formula; symmetry; case; theory; remark; result
wurtzite ZnO; P6_3mc; fluorine-silver pair (F_O–Ag_Zn), charge +1, spin 1/2, about Cs symmetry, nucleus: F with 3 Zn at 2.08 to 2.11 Å, part of the defect, 2.58 Å from the atom with the most spin; PBEsol on HSE06 geometries; -; Voronoi spin population of the atom 0.000 electrons
wurtzite GaN; P6_3mc; iron-cadmium pair (Fe_Ga–Cd_Ga), charge 0, spin 2, about C1 symmetry, nucleus: Cd with 4 N at 2.16 to 2.24 Å, part of the defect, 3.2 Å from the atom with the most spin; hybrid DFT (HSE06); -; "Voronoi spin population of the atom -0.011 electrons; s-orbital spin population in the atom's PAW sphere 0.008 electrons; PAW-sphere p spin population of the atom -0.006 electrons; d-orbital spin population in the atom's PAW sphere -0.015 electrons; Nf↑ − Nf↓ in the atom's PAW sphere -0.001 electrons"
beta-Si3N4; -; silicon-carbon pair (Si_N–C_N), charge -1, spin 1/2, on the N site with 3 Si at a mean 1.73 Å and the N site with 3 Si at a mean 1.73 Å, about C1 symmetry, nucleus: Si with 3 N at 1.73 to 1.74 Å and 1 Si at 2.19 Å, 3.55 Å from the atom with the most spin; hybrid DFT (HSE06); this charge is never the stable one; "Voronoi spin population of the atom 0.021 electrons; s-orbital spin population in the atom's PAW sphere 0.007 electrons; PAW-sphere p spin population of the atom 0.007 electrons; d-orbital spin population in the atom's PAW sphere 0.002 electrons"
zircon-type ZrSiO4; -; vacancy-lanthanum pair (V_O–La_Zr), charge 0, spin 1/2, about Cs symmetry, nucleus: Si with 3 O at 1.61 to 1.62 Å, with the most spin; hybrid DFT (HSE06); this charge is never the stable one; "Voronoi spin population of the atom 0.548 electrons; s-orbital spin population in the atom's PAW sphere 0.059 electrons; PAW-sphere p spin population of the atom 0.117 electrons; d-orbital spin population in the atom's PAW sphere 0.028 electrons"
diamond-cubic Ge; Fd-3m; sulfur-indium pair (S_Ge–In_Ge), at the measured lattice, charge 0, spin 1/2, about C3v symmetry, nucleus: Ge with 4 Ge at 2.45 to 2.46 Å, 9.8 Å from the atom with the most spin, mean of 3 alike; PBEsol on HSE06 geometries; "the cell is far too small for this state; sensitive to the k-mesh"; Voronoi spin population of the atom 0.005 electrons
α-Al2O3; R-3c; hafnium-calcium pair (Hf_Al–Ca_Al), charge -1, spin 1/2, about C3 symmetry, nucleus: Hf with 6 O at 2.06 to 2.13 Å, part of the defect and with the most spin; r2SCAN on HSE06 geometries; -; Voronoi spin population of the atom 0.596 electrons
c-Si; -; interstitial calcium atom (Ca_i), charge 0, spin 1, about C3v symmetry, nucleus: Si with 4 Si at 2.35 to 2.36 Å, 5.97 Å from the atom with the most spin, mean of 6 alike; DD-PBE0 on HSE06 geometries; probably depends on the cell's size; Voronoi spin population of the atom 0.009 electrons
rutile SnO2; P4_2/mnm; antimony-aluminum pair (Sb_Sn–Al_Sn), charge +1, spin 1/2, about C1 symmetry, nucleus: Sn with 6 O at 2.03 to 2.22 Å, 2.22 Å from the atom with the most spin, the higher in isotropic coupling's size of 2 such; hybrid DFT (HSE06); -; "Voronoi spin population of the atom -0.006 electrons; s-orbital spin population in the atom's PAW sphere -0.003 electrons; PAW-sphere p spin population of the atom -0.006 electrons; d-orbital spin population in the atom's PAW sphere -0.002 electrons; Nf↑ − Nf↓ in the atom's PAW sphere 0.001 electrons"